Simulation summary

Q: What does PBEsol give for ZrCr6Ge6(10-11) [P6/mmm, hexagonal] (3.8 Å thin film)?
A: The surface energy σ is 1.72 J m-2.